Computed values

Within SevenNet-0 (machine-learned potential), CSi in Pmm2 (+2.4% biaxial strain in the (010) plane, other dimensions held) is found to have a strain energy of 12.03 meV atom⁻¹ and an average in-plane stress (tensile positive) of 7.285 GPa. Nb2SSe3 in P-6m2 (+0.5% biaxial strain in the (0001) plane) was studied in PBE+D3(BJ), where its strain energy equals 0.664 meV atom⁻¹ and its average in-plane stress (tensile positive) equals 0.977 GPa. Within PBEsol, SrPbTi2O6 in Pmm2 (+0.8% biaxial strain in the (100) plane) is found to have a strain energy of 0.870 meV atom⁻¹ and an average in-plane stress (tensile positive) of 1.681 GPa. Within r2SCAN, O2Ti in P3221 (+0.8% biaxial strain in the (0001) plane) is found to have a strain energy of 0.548 meV atom⁻¹ and an average in-plane stress (tensile positive) of 0.564 GPa.